Formula  System  Functional  Remark  q(EF = E_VBM), a-In2O3 [e]  q(EF = E_CBM), a-In2O3 [e]
an O vacancy with added N near the interface of amorphous HfO2 on amorphous In2O3  2.0 Å into the amorphous HfO2 from interface 1  HSE06  one site in one model; shallow levels aren't counted; the passivant doesn't stay bonded at the defect; the defect moves or rebonds away from this site; includes a wider rearrangement of the stack; a more oxidized form may be more stable  5  1